crystal & case & functional & remark & energy with respect to bulk rutile (P42/mnm) and gas-phase NH$_3$ at 0 K [meV per cation] & E$_{bulk}$(parent crystal) − E$_{bulk}$(rutile, P42/mnm) [meV per cation] \\
\hline
a free-standing (001) film of 6 cation layers cut from anatase (I41/amd) TiO2 & 2×2 cell, with 3 NH3 taken up on each face per 57 Å² cell & LDA on r2SCAN+rVV10 geometries & not checked against measurements; these methods wrongly put other TiO2 phases below rutile & 53.6 & -35.8 \\